First-principles data

CH2CCHCCH* → CHCCHCCH* + H* on Mo(110) was studied in harmonic transition-state theory on rev-vdW-DF2 (remark: this method missed its lab check on barriers), where its log10 of the forward rate constant in s⁻¹ (200 °C) equals 11.8, its log10 of the forward rate constant in s⁻¹ (300 °C) equals 12.1, its log10 of the forward rate constant in s⁻¹ (400 °C) equals 12.3, its log10 of the backward rate constant in s⁻¹ (300 °C, per site at unit coverages) equals 5.1 and its log10 of the reaction probability per collision from the gas (300 °C) equals 0.0. the reaction CH2C(C)O* → CH2* + CCO* on Ru(0001) was studied in harmonic transition-state theory on RPBE//rev-vdW-DF2, where its log10 of the forward rate constant in s⁻¹ (200 °C) equals 10.3, its log10 of the forward rate constant in s⁻¹ (300 °C) equals 10.9, its log10 of the forward rate constant in s⁻¹ (400 °C) equals 11.3 and its log10 of the backward rate constant in s⁻¹ (300 °C, per site at unit coverages) equals 4.3. Within harmonic transition-state theory on optB88-vdW//rev-vdW-DF2, the reaction SiI3N(CH3)2* → N(CH3)2* + SiI3* on Si-terminated tetragonal MoSi2(112) (remark: the same calculation in rev-vdW-DF2 missed its lab check on barriers; only an estimate, as no saddle converged; further bonds break past the saddle) is found to have a log10 of the forward rate constant in s⁻¹ (200 °C) of 8.2, a log10 of the forward rate constant in s⁻¹ (300 °C) of 9.2, a log10 of the forward rate constant in s⁻¹ (400 °C) of 9.9, a log10 of the backward rate constant in s⁻¹ (300 °C, per site at unit coverages) of -2.6 and a log10 of the reaction probability per collision from the gas (300 °C) of -0.1. the reaction cyclo[CH2CHCHCHCHCH]* → C6H6* + H* on Ir(211) was studied in harmonic transition-state theory on optB88-vdW//rev-vdW-DF2 (remark: the same calculation in rev-vdW-DF2 missed its lab check on barriers), where its log10 of the forward rate constant in s⁻¹ (200 °C) equals 7.9, its log10 of the forward rate constant in s⁻¹ (300 °C) equals 8.9, its log10 of the forward rate constant in s⁻¹ (400 °C) equals 9.7 and its log10 of the backward rate constant in s⁻¹ (300 °C, per site at unit coverages) equals 4.1. the reaction CH3* → CH2* + H* on Rh(211) was studied in harmonic transition-state theory on rev-vdW-DF2 (remark: this method missed its lab check on barriers), where its log10 of the forward rate constant in s⁻¹ (200 °C) equals 9.6, its log10 of the forward rate constant in s⁻¹ (300 °C) equals 10.2, its log10 of the forward rate constant in s⁻¹ (400 °C) equals 10.6 and its log10 of the backward rate constant in s⁻¹ (300 °C, per site at unit coverages) equals 8.7.